Simulation summary

Task: estimate the a mean-field microkinetic model on r2SCAN+rVV10//rev-vdW-DF2 (worse than guessing on published processes) result for CoSi2-on-CoSi2(111) thermal ALD (Si-terminated starting surface, CoCl2 pulse then SiH3N(CH3)2 pulse) (doses: 10 Pa for 2 s then 100 Pa for 10 s, with 5 s purges) (remark: this model missed its lab check; growth from the precursor alone may be false; some by-products' volatility is assumed; saturation is unsure, as dense layers rebuild the surface; no growth of CoSi2, with solid C favoured; that may be false, as this functional puts deposition too far uphill).
Answer: net GPC (Co, 100 °C) 0.00 atoms/nm² and net GPC (Si, 100 °C) 0.00 atoms/nm²

Q: What does a mean-field microkinetic model on rev-vdW-DF2 (worse than guessing on published processes) give for the Co(tmeda)Cl2/SiHCl3/H2 thermal ALD process for CoSi on Co/Si-terminated CoSi(100) (doses: 10 Pa for 2 s then 100 Pa for 10 s then 100 Pa for 10 s, with 5 s purges, tmeda: tetramethylethylenediamine) (remark: this model missed its lab check; growth from the precursor alone may be false; the precursor already loosens a ligand as it lands; the model has no sink for the precursor's carbon, so any that stays limits growth; some by-products' volatility is assumed; self-limited growth; the amount may depend on the film's assumed reach)?
A: The net GPC (Co, 300 °C) is 8.6 atoms/nm², the net GPC (Si, 300 °C) is 8.6 atoms/nm², the net GPC (Co, 400 °C) is 19 atoms/nm² and the net GPC (Si, 400 °C) is 19 atoms/nm².